Computed values

According to r2SCAN's bands with HSE06's correction to the gap (without spin-orbit coupling), FeB2 (Pnma, No. 62) (temperature: 900, doping: 20) has a computed E_CBM − E_VBM of the bands used (negative for an overlap) of 1.18 eV.